r2SCAN+rVV10 run on SrBiCuTe3 [#11] finished: mean Bader basin volume (Sr) = 20.6 Å³, mean Bader basin volume (Bi) = 25.4 Å³, mean Bader basin volume (Cu) = 15.6 Å³, mean Bader basin volume (Te) = 42.1 Å³